MoW2B6 in R-3m | RPA@r2SCAN | energy of formation: -0.1 eV per atom
Cd3ZnS2Te2 in No. 8 | DFT (PBEsol) (remark: doubtful) | hole mass (harmonic mean over directions): 0.168 m_e